First-principles data

Calculations on Cu5Ni2Pt3 in P2/m with DFT (LDA) yield a D_calc of 14.04 g/cm3, a mean nearest-neighbour (NN) spacing of 2.487 Å, a unit-cell parameter a of 6.267 Å, a lattice parameter b of 2.673 Å, a unit-cell edge length c of 7.380 Å and a conventional unit cell angle β of 102.5 deg.
With DFT-PBEsol, we obtain for ordered BaTi0.5Zr0.5O3 in P4mm a D_calc of 6.130 g/cm3, a mean nearest-neighbour (NN) spacing of 2.139 Å, a unit-cell parameter a of 5.747 Å, a unit-cell edge length c of 4.180 Å and an average distance from the Zr site to its 6 nearest neighbors of 2.095 Å.